DFT results

AuPdZr4 [Cmmm] by r²SCAN => ε′(633 nm) -5.2, imaginary permittivity ε″ at 633 nm 33
AuCu8Zn4 [Pmm2] by r²SCAN => ε′(633 nm) -16, imaginary permittivity ε″ at 633 nm 8.9
SbSe [Imm2] by r2SCAN+rVV10 => ε′(633 nm) 12, imaginary permittivity ε″ at 633 nm 13
P2Ru2Y [I4/mmm] by r²SCAN => ε′(633 nm) 5.4, imaginary permittivity ε″ at 633 nm 14
Al3La2Pd4Sc [P-4m2] by r²SCAN => ε′(633 nm) -6.2, imaginary permittivity ε″ at 633 nm 13
Mo2Pt5Rh [Amm2] by r²SCAN => ε′(633 nm) 3.3, imaginary permittivity ε″ at 633 nm 39
HfSi4Zr3 [Pm] by r²SCAN => ε′(633 nm) 0.83, imaginary permittivity ε″ at 633 nm 19
Ca2PdZn [P4/mmm] by r²SCAN => ε′(633 nm) -10, imaginary permittivity ε″ at 633 nm 8.2
Ag2Ga2Y [I4/mmm] by r²SCAN => ε′(633 nm) -7.2, imaginary permittivity ε″ at 633 nm 9.4
YPtIn4 [Cmcm] by r²SCAN => ε′(633 nm) -4.4, imaginary permittivity ε″ at 633 nm 29
AgCuRhZn [F-43m] by r²SCAN => ε′(633 nm) -4.9, imaginary permittivity ε″ at 633 nm 16
C14 Laves phase Tc2Y by r²SCAN => ε′(633 nm) -8.3, imaginary permittivity ε″ at 633 nm 29
CS2Sc3 [Immm] by r²SCAN => ε′(633 nm) 8.4, imaginary permittivity ε″ at 633 nm 3.7
NiPtTe2 [P3m1] by r2SCAN+rVV10 => ε′(633 nm) -4.3, imaginary permittivity ε″ at 633 nm 17
PtY2Zn16 [R3m] by r²SCAN => ε′(633 nm) -4.3, imaginary permittivity ε″ at 633 nm 19
As2Hf3P2Zr [P3m1] by r²SCAN => ε′(633 nm) 3.0, imaginary permittivity ε″ at 633 nm 16